## Se8 Sn3 Ta1, 2D form, in-plane strain: +1%, biaxial
PBEsol results
remark: doubtful
density of states N(E) averaged over approximately E_F ± 0.2 eV: 0.247 states/eV per atom

## Mo1 Se4 Ta1 (P-6m2)
LDA (VWN) results
density of states N(E) averaged over approximately E_F ± 0.2 eV: 0.433 states/eV per atom

## Co2 Nb1 Pt1 (P4/mmm), uniaxial strain ∥ [110]: +2%
LDA results
density of states N(E) averaged over approximately E_F ± 0.2 eV: 0.706 states/eV per atom
average Fermi velocity: 2.713 10⁵ m/s
spin polarization around the Fermi energy: -17.22 %
maximum site-projected spin moment: 0.339 μ_B

## CsCl-type SmCd
r2SCAN results
density of states N(E) averaged over approximately E_F ± 0.2 eV: 3.665 states/eV per atom
average Fermi velocity: 0.996 10⁵ m/s
spin polarization around the Fermi energy: 84.28 %
maximum site-projected spin moment: 5.417 μ_B

## As2 Pd2 Sr1 (I4/mmm)
WC results
density of states N(E) averaged over approximately E_F ± 0.2 eV: 0.370 states/eV per atom

## Co1 Hf1 Si2 (Pmma)
PBE results
density of states N(E) averaged over approximately E_F ± 0.2 eV: 0.748 states/eV per atom

## C3 Hf2 Pb3 Sn2 (R3m), at the lattice parameters of Ge2Pb3C3Sn2
PBEsol results
density of states N(E) averaged over approximately E_F ± 0.2 eV: 0.530 states/eV per atom

## Se4 Sn1 Ti1, 2D form, in-plane strain: +2.4%, biaxial
LDA (VWN) results
remark: doubtful
density of states N(E) averaged over approximately E_F ± 0.2 eV: 0.270 states/eV per atom

## PtIr2Al6 (Pmmm), +1% biaxial strain in the (001) plane
PBEsol results
density of states N(E) averaged over approximately E_F ± 0.2 eV: 0.409 states/eV per atom
energy relative to the unstrained structure: 3.885 meV per atom
mean in-plane stress σ_∥ (positive = tensile): 3.455 GPa

## MoC (molybdenum monocarbide) (P6_3/mmc)
PBEsol results
density of states N(E) averaged over approximately E_F ± 0.2 eV: 0.337 states/eV per atom

## Cu1 O2 Sn1 (P4mm)
rVV10 results
remark: doubtful
density of states N(E) averaged over approximately E_F ± 0.2 eV: 0.358 states/eV per atom

## In3 Ni3 Sn2 (Pm), at the lattice parameters of Ni3Ag3Sn2
WC results
density of states N(E) averaged over approximately E_F ± 0.2 eV: 0.466 states/eV per atom